Simulation summary

At the HISS+SOC level, orthorhombic BaNiGe in Pnma, orthorhombic shows a D(E) averaged from about 0.4 eV below to about 0.4 eV above EF of 0.402 states/eV per atom.
According to DFT (PBEsol), Ag at the Pt position (next to 8 Al, 1 Cu, 4 Ni and 1 Pt) in monoclinic Pt2Ni3CuAl6 in Cm, monoclinic (1 in 6) has a substitution energy E_sub of 2.09 eV.
According to DFT (PBEsol), a neutral Zn interstitial in Cd3ZnS4 in Amm2 (32-atom cell, from the pure elements) has an E_form of 2.17 eV.
According to HSE12s, the (010) surface plane of orthorhombic BiInSe3 in Pnma, orthorhombic (8.2 Å film) (remark: doubtful: the step to a band edge, which was taken from another method's bands, may not hold here) has a valence band maximum below the vacuum level of 6.44 eV.